We ran HSE12 on ordered Ba₀.₅Ca₀.₅Al₂O₄ (space group Pm) (-2.25% biaxial strain in the (100) plane) and found that its calculated energy band gap is 6.67 eV.
We ran DFT (PBEsol) on intermetallic Ca₄Au₄AlCd (space group Pmmm) and found that its calculated energy band gap is 0.00 eV.
When Ag3AuS2 (space group R32) is calculated with HSE12s, the calculated energy band gap is 2.14 eV.
When SrAgTeCl (space group P4/nmm) is calculated with r2SCAN0, the calculated energy band gap is 3.30 eV.